Computed values

Within r2SCAN, SrB2C2 in I4/mcm is found to have a CBM effective mass of 0.89 mₑ.

Ba4Cu8Te3Se5 in Pm was studied in r2SCAN, where its CBM effective mass equals 0.52 mₑ.

Cs2MgBr4 in I4/mmm was studied in MS1, where its CBM effective mass equals 0.41 mₑ.

MgCuInTe3 in Cm was studied in PBEsol, where its CBM effective mass equals 0.07 mₑ.

Pb5CdSe6 in C2/m was studied in optPBE-vdW (remark: doubtful), where its CBM effective mass equals 0.19 mₑ.

BeZnS2 in Cm was studied in mTASK (remark: doubtful), where its CBM effective mass equals 0.39 mₑ.

Within r2SCAN+SOC, Mg2Zn3S3Te2 in R3m is found to have a CBM effective mass of 0.22 mₑ.

Within HSEsol, a freestanding sheet of SnPt2Se6 in P-31m (2 layers) is found to have a CBM effective mass of 0.75 mₑ.

Within r2SCAN+D3(BJ), a sheet of WMo3Se4Te4 in Cm (2 layers) is found to have a CBM effective mass of 0.54 mₑ.

In7GaSe8 in Cm was studied in r2SCAN+D3(BJ), where its CBM effective mass equals 0.12 mₑ.

A sheet of Ge6SnSe8 in R-3 (2 layers) was studied in LDA, where its CBM effective mass equals 0.48 mₑ.

HfZrMo4O16 in C2/m was studied in SG4, where its CBM effective mass equals 1.01 mₑ.